Computed values

TiRh2Ga [I4/mmm] by HISS -> density of states within about 0.2 eV of the Fermi level 0.206 states/eV per atom, mean Fermi velocity 8.025 10⁵ m/s
InGaSTe2 [Cc] by r2SCAN meta-GGA -> calculated band gap 1.75 eV
In3Ga2As2Bi3 [R3m] by r2SCAN meta-GGA -> formation energy -0.16 eV/atom
V6CO2 [P-31m] by DFT (PBEsol) -> density of states within about 0.2 eV of the Fermi level 0.783 states/eV per atom, shear modulus (Hill average) 103.2 GPa, Young's modulus (Hill average) 273.1 GPa, elastic constant C11 374.9 GPa, elastic constant C12 183.7 GPa, elastic constant C13 205.5 GPa
SrCd2F6 [P-31m] by SOGGA -> hole mass (harmonic mean over directions) 3.642 m_e, shear modulus (Hill average) 18.59 GPa, Young's modulus (Hill average) 50.57 GPa, elastic constant C11 96.63 GPa, elastic constant C12 61.43 GPa, elastic constant C13 53.61 GPa
Hf4AlSiC2 [P-6m2], lattice fixed to that of Ti4AlSiC2 by DFT (PBEsol) -> density of states within about 0.2 eV of the Fermi level 0.328 states/eV per atom
vacancy-ordered double perovskite Rb2SnCl6 [Fm-3m] by r2SCAN meta-GGA -> formation energy -1.76 eV/atom [experiment: formation enthalpy -1529 kJ/mol (single crystal, 298 K)]
Hf2C [P-31m], lattice fixed to that of Ta2C by r2SCAN meta-GGA (remark: without LO-TO splitting) -> highest zone-center phonon 691 cm-1